Crystal & Space group & System & Theory & Remark & Substitution energy [eV] \\
\hline
fergusonite NbYO$_{4}$ & - & Gd substitutional on Nb, 1 out of 4 & PBEsol & - & 3.55 \\
Nb8AsP7 & Amm2 & S substituting for P (site 4 of 5), 1 in 14 & PBEsol & - & -0.33 \\
tetragonal tantalum molybdenum aluminum nitride Ta$_{2}$MoAlN$_{2}$ & P4/nmm & Fe substitutional on Al, 1 out of 8 & HSE06 & doubtful & 0.21 \\
Hg2Zn4S3Se3 & P1 & Al substituting for Zn (site 2 of 4), 1 in 8 & PET-OMAD-S+D3(BJ) (machine-learned potential) & - & -0.09 \\
trigonal titanium tantalum vanadium carbide TiTa$_{2}$V$_{3}$C$_{3}$ & P3m1 & W substitutional on vanadium (site 1 of 3), 1 out of 12 & PET-OMat-S (machine-learned potential) & - & 0.32 \\
GeBi2Te4 & R-3m & W substituting for Bi, 1 in 8 & mBEEF & doubtful: it includes the strain energy of another functional's geometry & 2.11 \\
BaSi4O9 & P-6c2 & In substituting for Si (6-fold site), 1 in 8 & r2SCAN & - & 5.74 \\
orthorhombic CdP$_{2}$ & - & W substitutional on Cd, 1 out of 8 & r2SCAN+rVV10 & - & 2.82 \\
BaMgPt2Al & I-4m2 & Pd substituting for Pt, 1 in 10 & HSE06 & doubtful: it includes the strain energy of another functional's geometry & 0.48 \\
tetragonal Ba$_{2}$Pd$_{4}$Sn$_{3}$Bi intermetallic & P$\bar{4}$m2 & Cd substitutional on Sn (4-fold site), 1 out of 9 & PET-OMat-S (machine-learned potential) & - & 0.42 \\
orthorhombic rubidium sodium platinum arsenide RbNaPtAs$_{2}$ & Cmcm & Se substitutional on As, 1 out of 16 & N12 & - & -0.11 \\
SrTiPt2Al & I-4m2 & Ge substituting for Al, 1 in 5 & PBEsol & - & 0.28 \\
double perovskite TaAlSr$_{2}$O$_{6}$ & Fm$\bar{3}$m & Rb substitutional on Sr, 1 out of 8 & r2SCAN & - & 5.32 \\
monoclinic titanium sulfide TiS$_{3}$ & P2$_{1}$/m & Rh substitutional on S (site 2 of 3), 1 out of 24 & mBEEF & doubtful: it includes the strain energy of another functional's geometry & 1.71 \\
trigonal iridium germanide IrGe$_{4}$ & P3$_{1}$21 & As substitutional on Ge (site 2 of 3), 1 out of 24 & MACE-MPA-0 (machine-learned potential) & - & 0.02 \\
orthorhombic Fe$_{3}$Sr$_{2}$O$_{3}$S$_{2}$ & Pbam & Cl substitutional on S, 1 out of 8 & r2SCAN & - & -0.13 \\
Y3GeTe2 & C2/m & Hf substituting for Y (site 2 of 2), 1 in 18 & r2SCAN & - & 2.12 \\
CrIrGa2 & Fm-3m & Co substituting for Ir, 1 in 8 & PET-OMat-S (machine-learned potential) & - & 0.59 \\
trigonal SiBi$_{4}$Te$_{7}$ & P$\bar{3}$m1 & Sb substitutional on Bi (site 1 of 2), 1 out of 16 & r2SCAN & doubtful: it includes the strain energy of another functional's geometry & 0.29 \\
hexagonal indium aluminum telluride InAl$_{3}$Te$_{4}$ & P6$_{3}$mc & Bi substitutional on Te (site 1 of 4), 1 out of 24 & LDA & doubtful: it includes the strain energy of another functional's geometry & 1.45 \\
triclinic Sn$_{5}$Ge$_{2}$Si$_{5}$ & P1 & Tl substitutional on Sn (site 1 of 5), 1 out of 10 & SevenNet-l3i5 (machine-learned potential) & - & 0.61 \\
orthorhombic GeS$_{2}$ & Fdd2 & Mn substitutional on Ge (site 1 of 2), 1 out of 12 & HSE06 & doubtful: it includes the strain energy of another functional's geometry & 1.37 \\
tetragonal Rh$_{2}$NiZn$_{4}$ intermetallic & I4/mmm & Al substitutional on Zn, 1 out of 16 & PBEsol & - & -1.04 \\
monoclinic Mg$_{5}$Ga$_{2}$ intermetallic & C2/c & Zn substitutional on Ga, 1 out of 8 & r2SCAN & - & 0.37 \\